First-principles data

At the DFT (r2SCAN) level, an unsupported 0.27-nm-thick nanosheet with (110) faces, made of Rh [Fm-3m] (2 ML, T = 300 K, I ∥ [1-10]) (remark: not checked against measurements) shows a ballistic conductance per width (Fermi level shifted by -0.2 eV) of 6.21 G₀/nm, a ballistic conductance per width (Fermi level shifted by -0.1 eV) of 6.55 G₀/nm, a ballistic conductance per width (Fermi level shifted by +0.1 eV) of 7.40 G₀/nm and a ballistic conductance per width (Fermi level shifted by +0.2 eV) of 7.79 G₀/nm.